Compound, Space group, Case, Functional, Remark, Result
NiNbO₄, No. 13, -, DFT-r2SCAN, -, formation enthalpy -2.07 eV per atom
(010) KYC₄ surface, No. 12, 5.8 Å slab, DFT-PBE, -, ionisation energy 5.46 eV
boron nitride, -, "Si dopant on a B site in a sheet, Si doping level: 25%", DFT-r2SCAN, doubtful, ionisation energy 4.79 eV
(110) hafnium titanate surface, No. 109, 7.1 Å slab, DFT-PBEsol, -, ionisation energy 7.60 eV
CsRbAgInBr₆, No. 216, "Mg dopant on an Ag site, on 1 of 4 sublattice sites", DFT-PBEsol, -, substitution energy E_sub -2.62 eV
(100) AlSc₄N₅ surface, No. 87, 10.4 Å slab, DFT-r2SCAN, -, E_vac − E_CBM 2.87 eV
SnSi₅C₆, No. 156, "neutral Si self-interstitial, 48-atom supercell", DFT-r2SCAN, -, displacement d_max of the most displaced host atom 1.044 Å
(100) SiGeN₂O surface, No. 4, 9.5 Å slab, HSE06@PBE, -, E_vac − E_CBM 3.12 eV
(110) WGeSi surface, No. 107, 4.6 Å slab, vdW-DF, -, E_vac − EF 4.42 eV
Co2ZrSi2, I4/mmm, "(100) surface, 3.7 Å film", DFT-PBEsol, -, mean nearest-neighbour distance 2.309 Å; z_max − z_min of the slab's atomic positions 2.457 Å; min. internuclear distance 2.213 Å
CaMnSi, No. 129, -, MACE-MPA-0 (machine-learned potential), doubtful: it relaxed to a cell whose proportions differ from the given one's by over 8%, formation enthalpy -0.39 eV per atom
(110) ZrTiN₂ surface, No. 123, 4.5 Å slab, DFT-PBEsol, -, density of states within about 0.2 eV of the Fermi energy 0.544 states/eV per atom
Ga₂SeS, -, ultrathin sheet, DFT-PBEsol, -, calculated band gap Eg 1.87 eV
WMoS₃Se, No. 6, "P dopant on a Se site (next to 2 Mo and 1 W), on 1 of 4 sublattice sites", PET-OMAD-S+D3(BJ) (machine-learned potential), -, substitution energy E_sub 0.92 eV
Al₃AsSb₂, No. 156, "Si dopant on a Sb site (site 1 of 4), on 1 of 12 sublattice sites", DFT-PBEsol, doubtful, net spin magnetization integrated over the cell 0.004 Bohr magnetons; largest local spin magnetic moment μ_spin 0.001 Bohr magnetons
Ge2ZrTiO8, P2, -, DFT-HSE06, -, calculated band gap Eg 4.17 eV
In₆PAs₃Sb₂, No. 25, -, DFT (LDA), -, unit-cell parameter a 4.358 Å; length of lattice vector b 4.359 Å; length of lattice vector c 18.33 Å
(010) AuCuSn₂ surface, No. 58, 14.4 Å slab, WC, doubtful: it includes the strain energy of another functional's geometry, surface energy γ 0.94 J m⁻²
AlB2-type yttrium disilicide, -, "neutral C interstitial defect, 24-atom supercell", DFT-PBEsol, -, density of states within about 0.4 eV of the Fermi energy 0.463 states/eV per atom
LaAlH6, R-3m, "(11-20) surface, 6.4 Å film", HSE06@PBE, -, calculated minimum direct energy gap 3.882 eV
GaAl2As3, -, "(100) film, about 10 Å thick ({110} on the underlying cubic axes), with Sb for the outermost As", DFT-PBE, -, ionisation energy 4.64 eV
Ga3AlAs2P2, Cm, "(010) surface, 3.9 Å film", DFT-PBEsol, -, E_vac − E_CBM 3.79 eV
NbMoS₂Se₂, No. 156, "As dopant on a S site (next to 3 Mo), biaxial ε∥ = -0.8% on (0001), doping level 1/8", DFT (LDA), doubtful: it includes the strain energy of another functional's geometry, substitution energy E_sub 2.06 eV
MnBi₂P₂I₂, No. 166, -, DFT (LDA), -, net spin moment 0.69 Bohr magnetons per atom